DFT results

With r²SCAN on HSE06 geometries, we obtain for gallium substituting for aluminum neighboring an oxygen vacancy in theta-alumina (charge +1, spin 1/2, on the Al site with 4 O at a mean 1.77 Å and the O site with 3 Al at a mean 1.83 Å, about Cs symmetry, nucleus: O with 3 Al at 1.77 to 1.89 Å, 3.39 Å from the atom with the most spin, mean of 2 alike) (remark: this charge is never the stable one) an eQV_zz/h at the ¹⁷O nucleus of 3.45 MHz and a Voronoi atomic spin population ρ of 0.015 electrons. With PBEsol on HSE06 geometries, we obtain for chlorine substituting for oxygen neighboring nitrogen substituting for oxygen in baddeleyite (zirconia) (charge -1, spin 1/2, on the O site with 4 Zr at a mean 2.21 Å and the O site with 3 Zr at a mean 2.09 Å, about C1 symmetry, nucleus: O with 4 Zr at 2.15 to 2.28 Å, 3.75 Å from the atom with the most spin) (remark: the sign means little, as η is near 1) an eQV_zz/h at the ¹⁷O nucleus of -0.40 MHz. Calculations on Pb on Hf's site in monoclinic HfO2 (space group P21/c) (charge -1, spin 1/2, about C1 symmetry, nucleus: O with 3 Hf at 2.12 to 2.19 Å and 1 Pb at 2.30 Å, 2.3 Å from the atom with the most spin) with r²SCAN on HSE06 geometries (remark: this charge is never the stable one) yield an eQV_zz/h at the ¹⁷O nucleus of -1.00 MHz and a Voronoi atomic spin population ρ of 0.107 electrons.